Calculated properties

Au_W in tungsten trioxide [P2_1/c] was studied in DFT-r2SCAN, where its net atomic charge of Au from Bader analysis, defect charge state 0 equals 1.40 e, its net atomic charge of Au from Bader analysis, defect charge state -1 equals 1.92 e and its net atomic charge of Au from Bader analysis, defect charge state -3 equals 1.50 e.
Within r²SCAN+rVV10, Au_Pb in galena (lead sulfide) [Fm-3m] is found to have a net atomic charge of Au from Bader analysis, defect charge state -1 of 0.06 e.
Within r²SCAN+rVV10, Au_i in indium antimonide-I is found to have a net atomic charge of Au from Bader analysis, defect charge state +1 of -0.48 e.
Au_i in ordered GeSe0.25S0.75 [P-1] (ordered alloy) was studied in r²SCAN+rVV10, where its net atomic charge of Au from Bader analysis, defect charge state +1 equals -0.16 e and its net atomic charge of Au from Bader analysis, defect charge state -1 equals -0.29 e.
Au_i in YAG (YAG) [Ia-3d] was studied in DFT-r2SCAN, where its net atomic charge of Au from Bader analysis, defect charge state +5 equals 1.62 e, its net atomic charge of Au from Bader analysis, defect charge state +3 equals 1.11 e, its net atomic charge of Au from Bader analysis, defect charge state +1 equals 0.21 e and its net atomic charge of Au from Bader analysis, defect charge state -1 equals -0.83 e.